Simulation summary

formula & symmetry & functional & remark & result \\
\hline
monoclinic AlPSe & P2_1/m, monoclinic & r²SCAN+D3(BJ) & - & ΔH_f -0.6 eV/atom \\
Sr2AgBi & Pm-3m & MS2 & doubtful: it includes the strain energy of another functional's geometry & relative energy E_rel (reference: Fm-3m ordering) 71.42 meV atom⁻¹ \\
Cd2SeO & P-4m2 & MACE-MPA-0 (machine-learned potential) & - & bulk modulus 57 GPa \\
monoclinic Zr4Mo4SiGe3 & Pm, monoclinic & r²SCAN & - & θ_D^el 451.9 K \\